Compound, Symmetry, System, Theory, Result
Tl₂SbBi, #115, -, SevenNet-l3i5 (machine-learned potential), elastic constant C44 5.38 GPa; Poisson's ratio (Hill average) 0.423; longitudinal speed of sound in a polycrystal 2.041 km/s; transverse speed of sound in a polycrystal 0.747 km/s; elastic Debye temperature 72.88 K
WSSe, #187, at 4.5 GPa, GFN1-xTB (tight binding), volume 16.8 Å³ per atom